Computed values

We ran RPBE//rev-vdW-DF2 on NH2NH* dissociation into NH2* and NH* on Ru(0001) (remark: not checked against measurements) and found that its reaction energy (each species adsorbed separately) is -1.53 eV.
We ran rev-vdW-DF2 on MoO2Cl2* → MoO2Cl* + Cl* on Mo(321) (remark: this method puts whole depositions too far uphill) and found that its reaction energy (each species adsorbed separately) is -0.67 eV.